* Li4MgZn2S5 in P-4m2, (201) surface: r²SCAN specific surface energy 0.6 J m-2
* Dy2Mn2O7(331) surface in Fd-3m: r²SCAN (remark: may be polar) specific surface energy 1.6 J m-2
* CuZnSi3N5(001) surface in P21: r²SCAN specific surface energy 1.9 J m-2
* TmRu(110) surface in Pm-3m: r²SCAN specific surface energy 1.8 J m-2
* Ba2BiO2(AsO4) in Cmc21, (221) facet: r²SCAN specific surface energy 0.5 J m-2
* BaHf2SnS6(102) surface in P21/m: r2SCAN+rVV10 specific surface energy 0.5 J m-2
* Sc2TiC2(0001) surface in P-3m1: r²SCAN specific surface energy 1.1 J m-2
* MgFe2Ir2(001) surface in P4/nmm: r²SCAN specific surface energy 0.6 J m-2